Calculations on the reaction ZrI2* → ZrI* + I* on Al-terminated D023-ZrAl3(110) with rev-vdW-DF2 (remark: this method puts whole depositions too far uphill) yield a reaction energy E_rxn, non-interacting separate adsorbates of 0.10 eV. Calculations on the conversion of surface-bound AlH(N(CH3)2) to surface-bound Al(N(CH3)2) plus one H adatom on the aluminum/ruthenium-terminated (110) face of RuAl with r2SCAN+rVV10//rev-vdW-DF2 (remark: this method puts whole depositions too far uphill; the slab's lower magnetic state isn't used) yield a reaction energy E_rxn, non-interacting separate adsorbates of 0.10 eV. With r2SCAN+rVV10, we obtain for the reaction Zr-O + H2 → Zr-H + H-O of one molecule with one Zr-O bond in Zr2Al2O7 (amorphous) (for one 2.12 Å bond chosen for a low-energy transition state, attacked Zr bonded to 6 O, leaving O bonded to 2 Al and 1 Zr at 108° and 130° to that bond) (remark: this method missed its lab check on reaction energies; a learned potential made the glass; other bonds change too; the search is unsure in glasses with a metal; the attacked bond doesn't fully break) a reaction energy relative to the gas-phase molecule and the pristine glass (negative = exothermic) of 1.11 eV. Calculations on the reaction Ni(iPr-amd)* → Ni(CH3CH(CH3)NC(CH3)NC(CH3)CH3)* + H* on Al-terminated Ni2Al3(10-11) (iPr-amd: N,N'-diisopropylacetamidinate) with RPBE//rev-vdW-DF2 (remark: this method puts whole depositions too far uphill) yield a reaction energy E_rxn, non-interacting separate adsorbates of -0.29 eV.